Computed values

Calculations on monoclinic VOF3 (vanadium trifluoride oxide) (P2_1/c, monoclinic) with r2SCAN+rVV10 yield a one-dimensional rms displacement of V atoms at 0 K of 0.042 Å, a one-dimensional rms displacement of O atoms at 0 K of 0.060 Å and a one-dimensional rms displacement of F atoms at 0 K of 0.064 Å.

Calculations on rhombohedral Sn3Bi2Te2S4 (R-3m, rhombohedral) with HSE06 + SOC yield a σc/τ (undoped, 300 K) of 0.13 ×10¹⁸ per Ω m s, a σc/τ (undoped, 600 K) of 0.80 ×10¹⁸ per Ω m s and a σc/τ (undoped, 900 K) of 1.6 ×10¹⁸ per Ω m s.